DFT results

At the r²SCAN level, Zr2TiNi2Pd2As4 in Pm shows a ΔE$_f$ of -0.84 eV atom⁻¹.

According to r²SCAN, Gd$_2$Al$_3$Ge$_4$ in Cmce has a ΔE$_f$ of -0.47 eV atom⁻¹.

At the r²SCAN level, RhPdSn in P6$_3$/mmc shows a ΔE$_f$ of -0.44 eV atom⁻¹.

According to r²SCAN, BaAu2In in Pnma has a ΔE$_f$ of -0.68 eV atom⁻¹.

According to r²SCAN, CaIrIn2 in Pnma has a ΔE$_f$ of -0.56 eV atom⁻¹.

According to r2SCAN+rVV10, Rb$_3$YU$_2$S$_6$ in C2/m has a ΔE$_f$ of -1.89 eV atom⁻¹.

According to r²SCAN, La$_2$Ir$_2$Ga in Immm has a ΔE$_f$ of -0.81 eV atom⁻¹.

At the r2SCAN+U level, NiGeO3 in Pmma shows a ΔE$_f$ of -1.57 eV atom⁻¹.

At the r²SCAN level, PdAg$_6$Au in P-6m2 shows a ΔE$_f$ of -0.06 eV atom⁻¹.

At the r2SCAN+rVV10 level, ordered TaTe$_{1.5}$Se$_{0.5}$ in P-6m2 shows a ΔE$_f$ of -0.52 eV atom⁻¹.

At the r2SCAN+rVV10 level, CuRhTe$_4$ in P2/m shows a ΔE$_f$ of -0.27 eV atom⁻¹.

According to r²SCAN, MnCoPt$_2$ in P4/mmm has a ΔE$_f$ of -0.43 eV atom⁻¹.

According to r2SCAN+rVV10, Fr8Sb2Te in Immm has a ΔE$_f$ of -0.68 eV atom⁻¹.

At the r²SCAN level, Ba$_2$PtAg$_3$Sn$_4$ in P-4m2 shows a ΔE$_f$ of -0.50 eV atom⁻¹.

At the r2SCAN+U+rVV10 level, Tl2SrFeBr6 in P-1 shows a ΔE$_f$ of -1.31 eV atom⁻¹.

At the r²SCAN level, TaFeNiRu in Pmmm shows a ΔE$_f$ of -0.21 eV atom⁻¹.